| crystal | symmetry | functional | remark | formation enthalpy [eV atom⁻¹] |
|---|---|---|---|---|
| ZnRu4La2Si3 | P-4m2 | HSE | doubtful: it includes the strain energy of another functional's geometry | -0.74 |
| PdPtHf2 | P4/mmm | r2SCAN+rVV10 | - | -0.85 |
| Al4Ni3Sc | Im-3m | GGA-PBEsol | - | -0.32 |
| AlGa3PAsSb2 | Pm | SevenNet-0 (machine-learned potential) | - | -0.26 |
| BiYK2S4 | P2/m | mBEEF | - | -1.53 |
| AlPSSe3 | P1 | r²SCAN | - | -0.54 |
| TlRu2Sc3 | P4/mmm | r²SCAN | - | -0.59 |
| ZnHfMg | I4mm | PET-OMat-S (machine-learned potential) | - | -0.07 |
| Mo6As5P | P-62m | MACE-MPA-0 (machine-learned potential) | - | -0.28 |
| AgCu3Ta6 | Amm2 | GGA-PBEsol | - | 0.07 |
| PtRuCaSi2 | I-4m2 | MS1 | - | -0.82 |
| Ca2SrNAs | P4/mmm | mBEEF | - | -1.10 |